ZB InP (110), 18.7 Å thick layer | GGA-PBEsol | mean nearest-neighbor separation: 2.532 Å | slab thickness between the outermost nuclei: 17.09 Å | shortest nearest-neighbor distance: 2.510 Å
FeB-type TiSi (100), 6.5 Å thick layer | GGA-PBEsol | mean nearest-neighbor separation: 2.427 Å | slab thickness between the outermost nuclei: 4.804 Å | shortest nearest-neighbor distance: 2.363 Å
ordered Mg0.5Cd0.5Cl2 (C2/m, #12), freestanding sheet, N = 2 layers | PBE+D3(BJ) | mean nearest-neighbor separation: 2.540 Å | geometric thickness (center to center of the outermost atoms): 8.776 Å | average spacing between adjacent layers: 5.896 Å
bridgmanite (MgSiO3) (Pnma), (100) surface, 4.9 Å film | GGA-PBEsol | mean nearest-neighbor separation: 1.768 Å | slab thickness between the outermost nuclei: 4.276 Å | shortest nearest-neighbor distance: 1.659 Å
ThCr2Si2-type LaCo2P2 (101) (I4/mmm, #139), 7.1 Å thick layer | GGA-PBEsol | mean nearest-neighbor separation: 2.313 Å | slab thickness between the outermost nuclei: 5.984 Å | shortest nearest-neighbor distance: 2.116 Å
NbZn3, (111) film, about 9 Å thick, with Cd for the outermost Zn | GGA-PBE | mean nearest-neighbor separation: 2.681 Å | geometric thickness (center to center of the outermost atoms): 8.168 Å | distance from a substituted site to the nearest host atom in the film: 2.984 Å
TaNbCN (P3m1), (11-20) surface, 4.5 Å film | GGA-PBE | mean nearest-neighbor separation: 2.105 Å | slab thickness between the outermost nuclei: 2.817 Å | shortest nearest-neighbor distance: 2.033 Å
ordered W0.4Mo0.6 (100) (C2/m, #12), 7.0 Å thick layer | GGA-PBEsol | mean nearest-neighbor separation: 2.609 Å | slab thickness between the outermost nuclei: 5.936 Å | shortest nearest-neighbor distance: 2.577 Å
Nb, slab model of the (110) surface, thickness ~9 Å, Ti replacing the outermost Nb atoms | GGA-PBE | mean nearest-neighbor separation: 2.728 Å | geometric thickness (center to center of the outermost atoms): 6.712 Å | distance from a substituted site to the nearest host atom in the film: 2.728 Å
antifluorite Li2Se (111) (Fm-3m, #225), 3.4 Å thick layer | GGA-PBEsol | mean nearest-neighbor separation: 2.538 Å | slab thickness between the outermost nuclei: 1.464 Å | shortest nearest-neighbor distance: 2.538 Å
ordered In0.2Ga0.4Al0.4Sb (11-20) (R3m, #160), 4.5 Å thick layer | GGA-PBE | mean nearest-neighbor separation: 2.667 Å | slab thickness between the outermost nuclei: 3.147 Å | shortest nearest-neighbor distance: 2.643 Å
Al3PAs2 (100) (I-4m2, #119), 5.9 Å thick layer | GGA-PBEsol | mean nearest-neighbor separation: 2.403 Å | slab thickness between the outermost nuclei: 4.478 Å | shortest nearest-neighbor distance: 2.349 Å
Fe2AsI (P4mm, #99), freestanding sheet, N = 3 layers | rev-vdW-DF2 | mean nearest-neighbor separation: 2.482 Å | geometric thickness (center to center of the outermost atoms): 15.92 Å | average spacing between adjacent layers: 6.140 Å
MgAl5, slab model of the (010) surface, ≈7-Å-thick layer, film plane {110} in the underlying cubic frame, outermost Al exchanged for Zn | GGA-PBEsol | mean nearest-neighbor separation: 2.715 Å | geometric thickness (center to center of the outermost atoms): 6.097 Å | distance from a substituted site to the nearest host atom in the film: 2.664 Å
Cd2Zn3S3Te2 (R3m), (11-20) surface, 6.1 Å film | GGA-PBEsol | mean nearest-neighbor separation: 2.388 Å | slab thickness between the outermost nuclei: 5.012 Å | shortest nearest-neighbor distance: 2.243 Å
Tl6TeO6 (0001) (R-3, #148), 3.7 Å thick layer | GGA-PBE | mean nearest-neighbor separation: 2.209 Å | slab thickness between the outermost nuclei: 3.030 Å | shortest nearest-neighbor distance: 1.972 Å